First-principles data

## La2IrAg (R-3m)
HISS results
remark: doubtful
density of states within about 0.2 eV of the Fermi level: 0.312 states/eV per atom

## MnSi2, film with its surfaces parallel to the (001) planes, thickness of about 15 Å, with substitution of the outermost Si by Sn
PBEsol results
density of states within about 0.2 eV of the Fermi level: 0.554 states/eV per atom
spin polarisation near the Fermi level: 48.30 %
largest spin moment on one atom: 0.623 μB

## Y2SnC (P6_3/mmc), (10-10)-oriented surface, 6.2 Å slab
WC results
density of states within about 0.2 eV of the Fermi level: 0.823 states/eV per atom

## SrScHfPt2 (I-4m2), (100)-oriented surface, 9.1 Å slab
HSE06 results
density of states within about 0.2 eV of the Fermi level: 0.837 states/eV per atom

## SnZn2Sb2 (I4cm)
BLYP results
remark: doubtful
density of states within about 0.2 eV of the Fermi level: 0.233 states/eV per atom

## SrIrRh2Ga4 (R-3m), (10-10)-oriented surface, 6.1 Å slab
HISS results
density of states within about 0.2 eV of the Fermi level: 0.400 states/eV per atom

## Sr3Cu2In4 (C2/m), (110)-oriented surface, 8.6 Å slab
PBEsol results
remark: doubtful: the cells may differ in a second way, such as a distortion that only some of them made, so their differences needn't come from the stated change
density of states within about 0.2 eV of the Fermi level: 0.778 states/eV per atom

## RuAgCu2 (P3m1)
PBEsol results
density of states within about 0.2 eV of the Fermi level: 0.821 states/eV per atom
mean Fermi velocity: 4.081 10⁵ m/s
spin polarisation near the Fermi level: 2.46 %
shear modulus (Hill average): 57.62 GPa
Young's modulus (Hill average): 156.5 GPa
elastic constant C11: 293.4 GPa

## W6Ag (R-3), (10-10)-oriented surface, 10.3 Å slab
r²SCAN results
density of states within about 0.2 eV of the Fermi level: 0.672 states/eV per atom

## Ir4Co (R-3m)
PBEsol results
density of states within about 0.2 eV of the Fermi level: 1.003 states/eV per atom
spin polarisation near the Fermi level: -10.98 %
shear modulus (Hill average): 219.0 GPa
Young's modulus (Hill average): 543.4 GPa
elastic constant C11: 692.5 GPa
elastic constant C12: 210.2 GPa

## PbO2 (C2/m)
PBEsol results
density of states within about 0.2 eV of the Fermi level: 0.136 states/eV per atom

## ScAu3 (Pmmn), (001)-oriented surface, 5.0 Å slab
LDA (VWN) results
remark: doubtful
density of states within about 0.2 eV of the Fermi level: 0.519 states/eV per atom

## MgLaAu2Zn2 (P-3m1), (11-20) surface, 4.5 Å film
r²SCAN results
density of states within about 0.2 eV of the Fermi level: 0.727 states/eV per atom

## Ag5Zn2Ga4 (C2/m), (100)-oriented surface, 9.2 Å slab
r²SCAN results
density of states within about 0.2 eV of the Fermi level: 0.378 states/eV per atom

## W3MoC4 (Imm2), (100)-oriented surface, 4.3 Å slab
r²SCAN results
density of states within about 0.2 eV of the Fermi level: 0.643 states/eV per atom

## Fe4Pt2Pd3 (C2/m), (100)-oriented surface, 8.0 Å slab
r²SCAN results
density of states within about 0.2 eV of the Fermi level: 0.753 states/eV per atom
spin polarisation near the Fermi level: -68.53 %
largest spin moment on one atom: 3.407 μB

## Mg2Tl (P-62m)
rVV10+SOC results
density of states within about 0.2 eV of the Fermi level: 0.423 states/eV per atom

## Pd8SbTe2 (C2/m), (100)-oriented surface, 14.2 Å slab
PBEsol results
density of states within about 0.2 eV of the Fermi level: 0.433 states/eV per atom

## Mg3Sc3CuGe2 (P-62m), (10-10)-oriented surface, 18.1 Å slab
vdW-DF3-opt2 results
density of states within about 0.2 eV of the Fermi level: 0.471 states/eV per atom

## AlB2-type ScB2, (10-11)-oriented surface, 8.5 Å slab
r²SCAN results
density of states within about 0.2 eV of the Fermi level: 0.279 states/eV per atom

## SrAu2In (P6_3/mmc)
WC results
density of states within about 0.2 eV of the Fermi level: 0.447 states/eV per atom

## La3P2 (R-3m)
HSE06 results
density of states within about 0.2 eV of the Fermi level: 0.750 states/eV per atom

## In3Se2S2 (C2/m)
TASK results
density of states within about 0.2 eV of the Fermi level: 0.173 states/eV per atom

## MgIr2Sn2 (P-3m1)
TM results
density of states within about 0.2 eV of the Fermi level: 0.401 states/eV per atom